Ba2ZnBi2 (C2/c) by HSE06 hybrid DFT -> calculated maximum bandgap in the neighbourhood of the Fermi energy 0.570 eV, calculated energy gap between occupied and unoccupied states 0.570 eV
Pt3S4Se4V, indium on the platinum site (In(Pt)) (next to 3 S and 3 Se) in a sheet, 1 in 9 by HLE17 -> calculated maximum bandgap in the neighbourhood of the Fermi energy 0.350 eV, calculated energy gap between occupied and unoccupied states 0.350 eV
Nb4N5 (I4/m), Hf substituting for Nb, 6.25% Hf by HISS -> near-Fermi-level density of states (DOS, window half-width ≈ 0.4 eV) 0.137 states/eV per atom
AgCsS3 (C2/c), (110) face, 10.3 Å film by r²SCAN+D3(BJ) (remark: doubtful: a label or description may not fit the structure that was computed) -> E_vac − E_CBM 3.04 eV
Ag11NiSn4 (Pmm2), indium on the silver site (In(Ag)) (site 1 of 7), 1 in 22 by PET-MAD-S 1.6 (machine-learned potential) -> substitutional energy 0.29 eV
SrAu2In (P63/mmc), neutral Au vacancy, 32-atom cell by r2SCAN meta-GGA -> average outward movement of the atoms coordinating the defect site -0.016 Å, maximum atomic displacement in the host lattice 0.087 Å
cryolite-type sodium hexafluoronickelate(III) by HSE06 hybrid DFT -> calculated maximum bandgap in the neighbourhood of the Fermi energy 3.265 eV, calculated energy gap between occupied and unoccupied states 3.265 eV, highest spin moment of any atom 0.864 Bohr magnetons
ThCr2Si2-type Fe2HoSi2 (I4/mmm) by MACE-MPA-0 (machine-learned potential) -> V/N 14.9 A^3/atom
cubic Laves phase Ir2La by rMS-RPBEl (remark: doubtful: it includes the strain energy of another functional's geometry) -> E_form -0.68 eV/atom
K2LaN4Re (I-4) by DFT (PBEsol) -> harmonic average of the effective mass of holes over crystal directions 2.520 m_e
CuIn2Ni2, (11-20)-cut slab, about 8 Å thick (on the ordered crystal's own axes), with Sn for the outermost In by HISS -> vacuum work function 4.61 eV
AsC2Hf4In (P-6m2), (11-20) face, 5.0 Å film by r2SCAN meta-GGA -> average nearest-neighbor distance 2.346 Å, separation of the film's two opposite outermost atomic planes 4.193 Å, shortest interatomic distance 2.131 Å
FeIr6W (P4/mmm), neutral iridium-on-iron antisite (Ir(Fe)), 32-atom cell, from the pure elements by MACE-MPA-0 (machine-learned potential) -> formation energy E_f 0.66 eV
AsBe2PSr (I4mm), (100) face, 3.7 Å film by DFT (PBEsol) (remark: doubtful: the cells may differ in a second way, such as a distortion that only some of them made, so their differences needn't come from the stated change) -> surface energy 0.69 J/m2
Si6V2W (C222), neutral vanadium-on-silicon antisite (10-fold site), 36-atom cell by r2SCAN meta-GGA -> near-Fermi-level density of states (DOS, window half-width ≈ 0.4 eV) 0.399 states/eV per atom
ordered Hg0.75Zn0.25Te (I-42m), (100) face, 12.8 Å film by r²SCAN+D3(BJ)-ATM -> E_vac − E_VBM 5.36 eV
LaNbO8Zr2 (I-4), neutral lithium interstitial defect (Li(i)), 24-atom cell by r2SCAN meta-GGA -> net spin magnetisation per cell 1 Bohr magnetons, highest spin moment of any atom 0.338 Bohr magnetons
ordered HgSe0.25S0.75 (Pm) by r²SCAN+D3(BJ) -> bulk modulus 24 GPa
Ca3Sn (P63/m), (0001) face, 11.0 Å film by PET-OMat-S (machine-learned potential) -> surface energy 0.53 J/m2
Ag3Te2 (P-421m), (001) surface, 5.1 Å film by HSE06 hybrid DFT -> calculated Eg 0.00 eV
Al2CuNi2Pt (P4mm) by WC (remark: doubtful: it includes the strain energy of another functional's geometry) -> E_form -0.43 eV/atom
IrCo2Ga (F-43m), Mn substituting for Co (next to 4 Co and 4 Ir), 1 in 16 by PBEsol+DMFT -> largest paramagnetic-state d-shell local moment at long times 3.478 Bohr magnetons, maximum equal-time d-shell moment 3.663 Bohr magnetons
Si6TaTi2 (C222) by r2SCAN meta-GGA -> near-Fermi-level density of states (DOS, window half-width ≈ 0.4 eV) 0.287 states/eV per atom, VRH shear modulus G 145.1 GPa, E_VRH 337.4 GPa, polycrystalline Poisson's ratio ν (Hill average) 0.163, longitudinal sound velocity vl (polycrystalline) 7.866 km/s, vt (polycrystal) 4.994 km/s
K2S4SrZn2 (C2/m), neutral missing potassium atom (v(K)), 27-atom cell, from the pure elements by SevenNet-0 (machine-learned potential) -> formation energy E_f 2.38 eV